crystal & case & method & remark & result \\
\hline
amorphous In-Ga-Zn-O (In:Ga:Zn = 1:3:6) & O atom (bonded to 2 Ga and 1 Zn; 2.63 Å from the defect) at an O vacancy holding one H (charge -1; as H on metal; the missing O was bonded to 1 Ga and 3 Zn; nearest metals Zn at 1.5 Å, Ga at 1.7 Å, Zn at 2.0 Å, Zn at 2.3 Å and Ga at 3.5 Å) & LAK on r2SCAN geometries & such values missed their lab check; a learned potential made the glass; metals trap two of the electrons, and in HSE06 such forms are almost never as stable as charge +1 & oxygen-17 quadrupolar coupling C_Q 5.21 MHz \\
V_Ge near the interface of HfO2/SiO2 on Si0.75Ge0.25(001) strained to Si & Si0.75Ge0.25 side of interface 4 (lower (001) face, against SiO2), 4.5 Å deep, coordinated by 1 Ge + 3 Si & HSE & one site in one model; one charge is only metastable; a nearby site is lower; a lower state of another sort isn't counted; not converged with the cell's size; this method missed its lab check & defect transition level above the valence band of Si0.75Ge0.25 for charge +2 → +1, without lattice relaxation after the transition -0.09 eV; E_relax after vertical transition (+2 → +1) 0.23 eV; ΔQ between the relaxed geometries of charge states +2 and +1 2.6 amu^½ Å \\